When ScNbB4 (P6/mmm) is calculated with r2SCAN, the line resistivity at 8 nm linewidth and 300 K (square cross-section, r2SCAN) is 24.2 μΩ-cm.

When ZrNb3O (P4/nmm) is calculated with r2SCAN, the line resistivity at 8 nm linewidth and 300 K (square cross-section, r2SCAN) is 27.0 μΩ-cm.